Calculations on gaseous SnCl4(NHMe2) (name: tetrachloro(dimethylamine)tin) with ωB97M-V//ωB97X-D3(BJ) (remark: not checked against measurements) yield a vertical ionisation energy (VIE) of 10.75 eV, an IP_ad (cation is a complex of weakly interacting fragments) of 8.63 eV, a vertical electron affinity of 0.77 eV, an AEA of 2.09 eV and a vertical detachment energy of the anion of 3.14 eV. Calculations on Si on In's site next to a vacancy of In in zinc-blende InP (space group F-43m) (charge -2, Cs symmetry, local vibrational mode: the highest of 6 found about its light atoms, mainly a stretch of P-Si) with r2SCAN (remark: further local modes may be missing) yield a proportion of the vibrational mode's kinetic energy localised on the silicon of the defect of 0.61, a fraction of the mode's kinetic energy on a P atom 2.25 Å from the defect's Si atom of 0.31, a fraction of the mode's kinetic energy on a P atom 2.33 Å from the defect's Si atom of 0.04 and a displacement angle θ relative to ⟨111⟩ (defect Si) of 15 °. With r²SCAN+rVV10, we obtain for the polar o-phase of HfO2 (Pca2₁) (film orientation (111), biaxial strain +3%, switching mode uniform, path via Pbcm with O through the cation planes) a mean anion shift relative to the cation sublattice of 0.779 angstrom and an effective charge per anion over the polarisation reversal path of -2.05 e. Calculations on Br⁺ fragment ion production via e⁻ + TeHBr → TeH + Br⁺ + 2e⁻ in the gas phase with CCSD(T)//ωB97X-D3(BJ) (remark: not checked against measurements) yield a thermodynamic threshold (T = 0 K) of 13.65 eV. Calculations on Mg at the Σ7 (321)[-111] symmetric tilt grain boundary in bcc Mo (one solute atom per 0.93 nm²) with RPBE (remark: the same calculation in r2SCAN missed its lab check) yield a segregation energy at the preferred site with respect to the substitutional position in bulk Mo (negative = exothermic) of -0.51 eV. With CCSD(T)//ωB97X-D3(BJ), we obtain for the gas-phase DEA pathway from CoCl2(OH) to the fragment anion OH⁻ and its neutral counterpart CoCl2 (remark: not checked against measurements) a thermodynamic threshold (T = 0 K) of 0.25 eV. Calculations on phosphorus in an interstitial position in 4H-carborundum (4H polytype, +3 charge state, defect concentration 1×10²⁰ cm⁻³, free-carrier scattering neglected) with HSE06 (partly with r²SCAN force constants) + T-matrix and Boltzmann transport (remark: the same calculation in r2SCAN missed its lab check on dopants that give free carriers; the defect's scattering is probably a little low; from a small supercell, whose images affect the defect strongly) yield a mean phonon-defect scattering rate τ⁻¹ at a frequency of 2 THz of 0.15 ns⁻¹, a mean phonon-defect scattering rate τ⁻¹ at a frequency of 3 THz of 0.81 ns⁻¹, a mean phonon-defect scattering rate τ⁻¹ at a frequency of 4 THz of 2.9 ns⁻¹, a mean phonon-defect scattering rate τ⁻¹ at a frequency of 6 THz of 25 ns⁻¹, a mean phonon-defect scattering rate τ⁻¹ at a frequency of 8 THz of 180 ns⁻¹ and a mean phonon-defect scattering rate τ⁻¹ at a frequency of 12 THz of 150 ns⁻¹. With r2SCAN, we obtain for an O atom (bonded to 3 In and 1 Zn; 2.27 Å from the defect) at an O vacancy (charge +2; the missing O was bonded to 2 In, 1 Ga and 1 Zn; nearest metals Ga at 2.0 Å, Zn at 2.0 Å, In at 2.2 Å, In at 2.7 Å and In at 2.8 Å) in amorphous InGaZnO4 of low density (5.53 g/cm³) (remark: not checked against measurements; a learned potential made the glass; without the cell's charged background, about 0.2 eV higher per unit of positive charge; with the core hole its sign may differ) an initial-state oxygen 1s core-electron binding energy minus its mean value in the film without defects of 0.47 eV and an initial-state ΔBE(O 1s) vs. the same atom without the defect of 0.74 eV. Calculations on gaseous SiI (name: iodosilylidyne radical) with ωB97M-V//ωB97X-D3(BJ) yield a cation energy change on optimisation from the neutral molecule's geometry of -0.09 eV and a ΔE for anion relaxation from the neutral equilibrium structure of -0.20 eV. With r²SCAN+rVV10, we obtain for the reaction [C5H13O2Si]* + Ru(tmm)(CO)3 → [C5H13O2Si]Ru(tmm)(CO)2* + CO (Ru(tmm)(CO)3 = tricarbonyl(trimethylenemethane)ruthenium) at a full inhibitor layer of trimethoxy(propyl)silane (bound by Si(nPr)(OMe)3 + H* → SiC5H13O2* + CH4O; 2.0 per nm²), less one molecule per cell, on amorphous WO3 with 4.1 OH per nm² (a model of tungsten's native oxide) (1.46 nm² cell) (remark: not checked against measurements; an unconfirmed saddle; one patch of a glass that a learned potential made) an E_TS − E(separated reactants) of 1.21 eV and an E_TS − E_IS, with the adsorbed state as initial state (IS) of 2.04 eV. Calculations on F adatom on Si-terminated Mo5Si3(110) with rev-vdW-DF2 yield a zero-point energy change on adsorption (ΔZPE) of 0.05 eV, a total net Bader charge summed over the adsorbate atoms of -0.87 e, a ΔΦ_ads at an area of 1.01 nm² per adsorbate of 0.27 eV and an upper end of the adsorbate's harmonic vibrational spectrum of 599 cm-1. Calculations on [Cu(CN)(H2O)3] dissolved in water (roughly tetrahedral, singlet, ligand bound by 1 C; ligand, in any protonation state: cyanide) with B3LYP-D4/C-PCM with no outer waters yield a Cu–C bond distance to the ligand of 1.882 angstrom, a distance from Cu to the nearest coordinated water oxygen of 2.212 angstrom and a longest Cu–O(aqua) distance of 2.220 angstrom. With ωB97M-V//r²SCAN+rVV10, we obtain for the reaction O-H* + Ru(EtCp)2 → O-Ru(EtCp)* + EtCpH (Ru(EtCp)2 = bis(ethylcyclopentadienyl)ruthenium) at a full inhibitor layer of (dimethylamino)trimethylsilane (bound by SiMe3(NMe2) + H* → SiC3H9* + C2H7N; 2.5 per nm²) on low-cristobalite SiO2(101) carrying 4.9 single (non-geminal) silanols per nm² (surface cell area 1.63 nm²) (remark: not checked against measurements; a higher saddle may lie on the way) an E_TS − E(separated reactants) of 3.13 eV and an E_TS − E_IS, with the adsorbed state as initial state (IS) of 3.85 eV. Calculations on a periodic (110) heterostructure of alternating SrTiO3 and BaTiO3 perovskite layers (3:1 cation layers per repeat, no external stress) with PBEsol (remark: not checked against measurements) yield a formation energy relative to 0.75 perovskite SrTiO3 + 0.25 perovskite BaTiO3 of 16.9 meV per formula unit. Calculations on the gas-phase oxidative addition of H2 to RhCl(PF3)2 to form RhH2Cl(PF3)2 with ωB97X-D3(BJ) yield a Hirshfeld atomic charge on rhodium in reactant 1 of 0.13 e, a length of the H-H bond of the second reactant that undergoes reaction of 0.76 angstrom and a MBO(H–H) for the reacting bond in the second reactant of 1.00. With RPBE, we obtain for cubic Fe (elemental iron) (space group Im-3m) (under [111] uniaxial tensile stress) (remark: not checked against measurements; functionals differ widely for this metal; in PBEsol an instability sets in before the peak) a critical engineering strain ε_c at peak tensile stress of 27.5 %.